Computed values

| Formula | Space group | Case | Theory | Remark | Vacuum work function [eV] |
|---|---|---|---|---|---|
| WTa2S6 | Cm, no. 8 | atomically thin sheet, 2 layers | optB88-vdW | - | 6.19 |
| α′-InAg3 | - | (111) surface plane, 14.7 Å film | PBE | - | 4.37 |
| HfSeTe | P3m1, no. 156 | atomically thin sheet, 2 layers | PBE+D3(BJ) | doubtful | 4.84 |
| L10 AuPd | - | (110) surface plane, 6.0 Å film | PBEsol | - | 5.46 |
| Mg3Sn | P63/mmc | (0001) surface, 10.3 Å film | LDA | - | 3.81 |
| Zn | - | (0001) slab, about 7 Å thick | WC | - | 4.23 |
| SrBi3 | Pm-3m | (111) surface, 5.8 Å film | PBEsol | - | 3.56 |
| WTaN2 | P3m1, no. 156 | (11-20) surface plane, 4.5 Å film | PBEsol | - | 3.55 |